formula, case, method, remark, calculated mean energy of the second-lowest majority-spin Nb d level in the gap above the valence band edge [eV], calculated bottom of the second-lowest majority-spin Nb d level in the gap (above the valence band edge) [eV], calculated top of the second-lowest majority-spin Nb d level in the gap (above the valence band edge) [eV], fractional occupation of the second-lowest majority-channel Nb d level in the gap [%], share on Nb of the second-lowest majority-spin Nb d level in the gap [%]
HfS2 (P-3m1) with Nb on 11.1% of the Hf sites (1.7×10²¹ cm⁻³), "bulk layered crystal, periodic array of neutral dopants, at the undoped r2SCAN+rVV10 lattice, no spin-orbit coupling", HSE06 on r²SCAN+rVV10 geometries, not checked against measurements; its carriers are neither clearly free nor bound, 1.48, 1.48, 1.48, 0.0, 64